Computed values

Task: estimate the HSE06+D3 result for an ultrathin sheet of WMo2S4Te2 (Cm) (1 layer).
Answer: calculated minimum direct band gap 2.037 eV